[diffusion Monte Carlo on cohesion (with LDA's fixed nodes, against r2SCAN+rVV10)] NaLi5S3 (Imm2): cohesive energy correction ΔE_coh from diffusion quantum Monte Carlo = -0.03 eV/atom